Simulation summary

single substitutional Ta impurity in the surface plane of Ru(10-11) / rev-vdW-DF2 (remark: this method missed its lab check on pure metals) / reaction energy ΔE for host + Ta(s) → Ta-substituted host + Ru(s) -0.93 eV / E_segr from a like site at 4.4 Å depth to this site (negative if exothermic) -0.18 eV
periodic bulk crystal of Y2O3 (Ia-3), etch reaction 1/2 Y2O3(s) + 3 Hdmae(g) → Y(dmae)3(g) + 1.5 H2O(g) (dmae = 2-dimethylaminoethoxide) / rev-vdW-DF2//r2SCAN+rVV10 (remark: only r2SCAN+rVV10 has a lab check's verdict) / net reaction energy per atom removed 0.95 eV
α-Al2O3, calcium dopant on an aluminum site, charge +2, spin 3/2, about C3 symmetry, nucleus: Ca with 6 O at 2.16 to 2.27 Å, part of the defect, 4.12 Å from the atom with the most spin / r2SCAN on HSE06 geometries (remark: the ground state is unsure) / eQV_zz/h for ⁴³Ca -1.66 MHz / Voronoi spin population of the atom 0.038 electrons
α-cristobalite SiO2(101) with 4.9 single silanols per nm², band of the O-H stretch of OH bonded to B (one mode per cell) at the reacting site before the step B-O-H* + HfCl4 → B-O-HfCl3* + HCl (earlier: BCl3 binds at O-H and loses Cl as HCl, then H2O replaces the grafted group's Cl with OH, releasing HCl (twice)), 1.6 nm² cell / DFT (PBEsol) (remark: not checked against measurements) / integrated IR absorption intensity per cell, polarised along the surface normal 40 km/mol